First-principles data

MoW3Si8 in Cmmm, no. 65, +3.6% biaxial strain in the (010) plane
functional: GGA-PBEsol
density of states within about 0.4 eV of the Fermi level: 0.142 states/eV per atom
energy relative to the unstrained cell: 51.89 meV/atom
mean in-plane stress, positive in tension: 16.25 GPa

MoNb4Ta4 in I4/mmm, no. 139
functional: r2SCAN meta-GGA
density of states within about 0.2 eV of the Fermi level: 1.160 states/eV per atom

C2N2O6S2 in C2/c, at 6 GPa
functional: HSE06+D3(BJ)
lowest optical phonon at the zone centre (negative if imaginary): 81.94 cm⁻¹

ZrMnPt2 in I-4m2, spins up-up-down
functional: HLE17
net moment: 0.32 μB/atom

Ta3HfC3Si in R3m, no. 160
functional: GGA-PBEsol
energy of formation: -0.67 eV/atom

Au3Ni4Cr in I4/mmm, no. 139
functional: PET-OMat-S (machine-learned potential)
bulk modulus: 124 GPa

Al3Pd7 in C2/m, no. 12
functional: GGA-PBEsol
density of states within about 0.2 eV of the Fermi level: 0.304 states/eV per atom

1T-PdSe2 in P-3m1, +1.2% shear strain between [0001] and [1-100]
functional: GGA-PBEsol
calculated band gap: 0.00 eV
lab value: unstrained PdSe2 (Pbca): band gap 0.4 eV (thermal gap)